Computed values

fluorinated β-Ga2O3 (010) surface with an F coverage of 11.6 nm⁻², ligand transfer F* + HBr → Br* + HF, which hands Br to a top Ga atom (originally bonded to 3 F and 2 O), surface area of 1.37 nm² per cell
functional: ωB97M-V//r²SCAN+rVV10
remark: not checked against measurements; the surface is metastable, as it has a lower form
adsorption energy of the unreacted molecule (negative = exothermic): -0.66 eV
ΔE_rxn (separated reactants → separated products): -0.58 eV
final-state energy before desorption, relative to the separated reactants: -1.52 eV
desorption energy of the gaseous reaction product: 0.94 eV

wurtzite aluminium nitride, arsenic-for-nitrogen substitution, most favourable atomic arrangement for each defect charge
functional: DD-r²SCAN
remark: not checked against measurements
lowest principal value of the defect elastic dipole, q = +1, Fermi energy at the valence-band maximum (expansion positive): 21.2 eV
middle eigenvalue of the elastic dipole tensor, charge state +1, EF at the valence band maximum (positive for lattice expansion): 23.1 eV
largest elastic dipole eigenvalue at charge +1, Fermi energy at the valence-band maximum (positive if the lattice expands): 23.1 eV

amorphous InGaZnO4 (cooled at 270 K/ps), O atom (bonded to 3 In; 2.93 Å from the defect) at an O vacancy holding two H (charge +2; as one H on metal and a hydroxyl; the missing O was bonded to 1 In, 1 Ga and 2 Zn; nearest metals Ga at 1.8 Å, In at 2.1 Å, Zn at 2.4 Å, Zn at 2.5 Å and In at 3.5 Å)
functional: r2SCAN
remark: such values missed their lab check; a learned potential made the glass
¹⁷O quadrupole coupling C_Q (eQV_zz/h): 4.77 MHz
EFG tensor asymmetry: 0.44

beta-trisilicon tetranitride, titanium-for-silicon substitution, charge -2, spin 1, about Cs symmetry, nucleus: Si with 4 N at 1.72 to 1.74 Å, 4.66 Å from the atom with the most spin
functional: HSE06
remark: the isotropic part lacks core polarization
²⁹Si principal hyperfine coupling constant (smallest in magnitude): -11.4 MHz
²⁹Si principal hyperfine coupling constant (intermediate in magnitude): -11.5 MHz
largest-magnitude principal value of the ²⁹Si hyperfine tensor: -13.5 MHz

(001) face of bare monoclinic WO3, ordered monolayer of the sulfonic acid C4H10O3S (R-SO3H → RSO3* + H*, R = butyl, H* on a surface anion)
functional: rev-vdW-DF2
remark: this kind of calculation missed its lab check; at one density or more, protons moved, so the layer isn't quite the equation's product
molecular surface concentration (1.84 or 3.69, whichever has the lower energy per molecule): 1.84 molecules/nm²

borophosphosilicate glass with three B and two P to 14 Si (modelled as Si28B6P4O75), reaction P=O + HF → P(F)-OH of one molecule with one P=O bond, at one 1.45 Å bond picked as typical, with the attacked P bonded to O at 1.45, O at 1.54, O at 1.57 and O at 1.60 Å, and the double bond's O to 1 P
functional: PBE0-D3(BJ) on r²SCAN+rVV10 geometries
remark: the glass is a bond-switching model; the highest of 2 saddles
calculated electronic gap of the cell at k = 0 in the transition state (TS): 7.84 eV

gaseous CH2F⁺, singlet, cation of: fluoromethyl radical
functional: ωB97X-D3(BJ)
harmonic frequency ω_1 (of 6 modes, lowest first): 1249 cm-1
harmonic frequency ω_2 (of 6 modes, lowest first): 1294 cm-1
harmonic frequency ω_3 (of 6 modes, lowest first): 1450 cm-1
harmonic frequency ω_4 (of 6 modes, lowest first): 1618 cm-1
harmonic frequency ω_5 (of 6 modes, lowest first): 3061 cm-1
harmonic frequency ω_6 (of 6 modes, lowest first): 3223 cm-1

Ta on B's site in free-standing monolayer h-BN
functional: rev-vdW-DF2
remark: depends on the cell's size; a lower bound, as the guest's own compounds aren't counted; not checked against measurements
E^f(q = 0) at the B-rich limit, Ta chemical potential set by bulk bcc Ta: 6.52 eV
E^f(q = 0) at the N-rich limit, Ta chemical potential set by bulk bcc Ta: 3.97 eV

an O vacancy in a stack of monoclinic HfO2(010) between TiN(001) electrodes with 3.7 more O per nm², 9.6 Å from the electrode's outer plane at interface 2, in the monoclinic HfO2, at a site bonded to 4 Hf, 9.4×10¹³ per cm²
functional: HSE06
remark: one site in one model; includes a wider rearrangement of the stack; not checked against measurements
E_f at the electrode's EF (O2 molecule reference): 6.46 eV
electrode scavenging energy for this O, substituting an interior N that is pushed to or towards the interface, negative if favorable: 7.49 eV
reaction energy for O scavenging from this site by an existing N vacancy in the electrode (negative = exothermic): 2.66 eV
ΔE(O: this site → nearer interface), negative if favorable: 4.22 eV

bare Cu(111), S atom (bonded to H and C, and to Cu of the surface) of intact adsorbed MeSH, coverage 1.14 per nm²
functional: RPBE ΔSCF on r²SCAN+rVV10 geometries
remark: its lab check passed, but had no case like this
S 2p3/2 core-level binding energy (CLBE, Fermi-level reference, aligned to one measured peak): 163.76 eV

acid dissociation equilibrium C7H6O3 ⇌ H⁺ + C7H5O3⁻ in aqueous solution, ligand, in any protonation state: salicylate
functional: LC-ωPBE-D3(BJ)/SMD//B3LYP-D4 with no outer waters and a literature proton hydration energy
remark: the same calculation in ωB97M-V/SMD missed its lab check; the method's mean absolute error on like measurements is 3.8 log units
pKa (25 °C): 5.1

amorphous Al2O3 with 7.2 F/nm², reaction Al* + 3 F* + 2 H2(g) → Al vacancy + AlH2F(g) + 2 HF(g) at a top Al atom (originally bonded to 2 O and 2 F), surface area of 1.11 nm² per cell
functional: rev-vdW-DF2//r²SCAN+rVV10
remark: r2SCAN+rVV10 missed its lab check on which materials etch; one patch of a glass that a learned potential made; the surface is metastable, as it has a lower form
overall energy of reaction per atom etched: 6.05 eV

wurtzite AlN co-doped with Zn (12.5% of cation sites) and Ge (12.5% of cation sites), σ = 0, single SQS configuration, Al36Zn6Ge6N48
functional: r²SCAN+rVV10
effective coordination number of Al: 3.9
average first-shell bond length of Al: 1.886 Å
effective coordination number of Ge: 3.9
average first-shell bond length of Ge: 1.874 Å
effective coordination number of Zn: 3.9
average first-shell bond length of Zn: 2.013 Å

S occupying Ni sites at the coincidence-lattice interface of NiAl(110) against Si-terminated SiC(111) of the 3C polytype, interfacial solute density of one atom per 1.16 nm², 10:14 surface cells in coincidence at 10.9°, SiC side strained by 1.4% and -0.6%
functional: PBEsol
remark: not checked against measurements; an idealized interface, with no sites tried inside the SiC
ΔE_seg for the lowest-energy segregation site, bulk NiAl substitutional reference (negative = attractive): -2.05 eV

neutral Ar atom interacting with a neutral Sc atom in vacuum, collision: head-on, energy: CM frame, electronic state: lowest found
functional: scalar-relativistic ωB97M-V
remark: not checked against measurements
distance of closest approach r0 at E = 1000 eV: 0.4713 Å
distance of closest approach r0 at E = 3000 eV: 0.3069 Å

diamond-cubic germanium, substitutional manganese atom, total magnetization (μB): 4 for q = -1, 5 for q = -2
functional: r2SCAN
remark: the carrier changes its orbital on the way; such barriers missed their lab check, and real ones can be far lower
height of the crossing point above the initial-state minimum in the configuration coordinate diagram, electron capture at q = -1: 0.01 eV
activation barrier for capture of an electron at charge -1, Marcus model: 0.01 eV
activation barrier for capture of a hole at charge -2, Marcus model: 0.70 eV

H/Si(001)-(2×1), reaction SiHCl3(g) + H* → SiHCl2* + HCl(g) (exchange with a surface group; the two bonds swap partners) at a surface Si atom, A = 2.36 nm² per surface cell
functional: transition-state theory on RPBE//r²SCAN+rVV10
remark: not checked against measurements
log10(rate/s⁻¹) per free site from the gas at 1 Torr, 400 °C: -17.9
log10(rate/s⁻¹) per free site from the gas at 1 Torr, 600 °C: -13.2
log10(rate/s⁻¹) per free site from the gas at 1 Torr, 800 °C: -10.3
log10(rate/s⁻¹) per free site from the gas at 1 Torr, 1000 °C: -8.2

FeSi-type RuSi (P213), interstitial Ta
functional: r²SCAN with HSE06 band edges
remark: an unsure finite-size correction; not converged with the cell's size; a lower state may be missing; spin-orbit coupling matters here, and is left out; less sure for a partly filled d or f shell; the guest may have taken a host atom's site; this method missed its lab check
(3+/1+) charge transition level above the VBM: 0.39 eV
(3+/1+) charge transition level below the CBM: 0.35 eV

clean GaAs(001)-β2(2×4), strained by −3.0% in its plane, reaction 2 As (top layer) → As2(g) + a dimer vacancy (desorption of a group V dimer) at the two atoms of one dimer (bare As and bare As), first-layer dimer, supercell area 2.40 nm²
functional: ωB97M-V//r²SCAN+rVV10
remark: not checked against measurements; for the first to leave a perfect terrace
reaction energy to the separated products: 3.47 eV

gas-phase dissociative electron attachment e⁻ + Cl2 → Cl⁻ + Cl, parent molecule: chlorine
functional: B2GP-PLYP-D3(BJ)//ωB97X-D3(BJ)
remark: not checked against measurements
Eth (thermochemical, 0 K): -1.23 eV

unimolecular gas-phase decomposition of RuH2(PF3)4 to RuH2(PF3)3 + PF3
functional: B2GP-PLYP-D3(BJ)//ωB97X-D3(BJ)
remark: not checked against measurements
BDE at 0 K: 2.06 eV

substitutional nitrogen impurity (N_O) in amorphous In-Ga-Zn-O of composition In:Ga:Zn = 2:3:1, O site with d(O–Ga) = 1.98 Å and d(O–In) = 2.14, 2.20, 2.28 Å in the defect-free cell, εF at CBM, μ = ½E(N2) and ½E(O2)
functional: r2SCAN
remark: a learned potential made the glass; not checked against measurements, and a related check on crystals missed; a single hole may be bound too weakly; one site in one model
E_form, charge state 0: 4.86 eV

clean Mo(100) surface after uptake of 7.6 F atoms/nm², surface area of 0.79 nm² per cell
functional: r²SCAN+rVV10
remark: from a provisional projection; r2SCAN+rVV10's magnetism here may be an artefact
avg. ICOHP (Mo–Mo back bonds, intact), before modification, surface Mo binding 1 added F: -2.18 eV
post-modification mean ICOHP of surviving Mo-Mo back bonds at surface Mo bonded to 1 added F: -1.91 eV

single Pb adatom on suspended graphene with a tetravacancy made by removing one C atom and its three neighbours, each of its 6 edge atoms terminated by one H
functional: HSE06+rVV10 on r²SCAN+rVV10 geometries
remark: not checked against measurements
activation energy for penetration of the sheet from the site where it lands: 1.74 eV